Calculated properties

When wurtzite-structure ZnS with 4.17% of its cation sites occupied by Mg (zero stress, single Zn₄₆Mg₂S₄₈ SQS, monodomain state) is calculated with LDA (remark: not checked against measurements), the e33 is 0.22 C/m2, the e31 is -0.18 C/m2, the e15 is -0.12 C/m2 and the clamped-film piezoelectric coefficient e31,f is -0.24 C/m2. We ran r2SCAN+rVV10 on vacancy-compensated Eu-doped Pca2₁ HfO₂, Eu on 18.8% of cation sites and vacancies on 4.69% of O sites (mechanically free, single Hf₂₆Eu₆O₆₁ SQS, monodomain, long axis as 1, polarization as 3, sign of P taken from the fluorite reference) (remark: not checked against measurements; the polar phase is strongly distorted; a more distorted form of the stress-free polar phase is lower; functionals disagree widely) and found that its e33 is -1.41 C/m2.